Calculated properties

Q: What does HSE06 give for a cadmium atom occupying a gallium lattice site in GaN (charge 0, spin 1/2, about Cs symmetry, nucleus: Ga with 4 N at 1.94 to 1.95 Å, 3.52 Å from the atom with the most spin)?
A: The e²qQ/h for ⁶⁹Ga is -1.70 MHz, the asymmetry parameter of the electric-field-gradient (EFG) tensor is 0.83, the Voronoi spin population of the atom is -0.002 electrons, the s contribution to the site's PAW-sphere spin magnetisation is -0.001 electrons, the site-projected net spin of p character (PAW sphere) is -0.002 electrons and the atomic d spin population ρ_d (PAW sphere) is 0.001 electrons.

Task: estimate the r²SCAN on HSE06 geometries result for a pair made of an indium atom occupying a gallium lattice site and an iron atom occupying a gallium lattice site in monoclinic Ga2O3 (charge +1, spin 2, on the Ga site with 6 O at a mean 2.00 Å and the Ga site with 6 O at a mean 2.00 Å, about C1 symmetry, nucleus: Ga with 6 O at 1.91 to 2.13 Å, 3.03 Å from the atom with the most spin) (remark: the ground state is unsure).
Answer: e²qQ/h for ⁶⁹Ga 12.8 MHz and Voronoi spin population of the atom 0.005 electrons